Calculated properties

r2SCAN+rVV10 run on orthorhombic (Pca2_1) Hf0.5Zr0.5O2(111) ferroelectric capacitor with Ru(0001) electrodes at zero bias, 6 cation planes thick, ordered alloy, hcp Ru strained to fit the film, abrupt single-domain model, polarization counted from cubic fluorite, with 1/2 O added for each outermost cation at its top interface, polarized away from the top interface, at the interface that the polarization points away from (remark: not checked against measurements) finished: N_contacts/A for O(film)–Ru(electrode) = 22.1 per nm², shortest O(film)–Ru(electrode) distance = 1.99 angstrom, average contact length d_avg from oxygen in the film to ruthenium in the electrode = 2.15 angstrom, N_contacts/A for Hf(film)–Ru(electrode) = 11.0 per nm², shortest Hf(film)–Ru(electrode) distance = 3.14 angstrom, average contact length d_avg from hafnium in the film to ruthenium in the electrode = 3.48 angstrom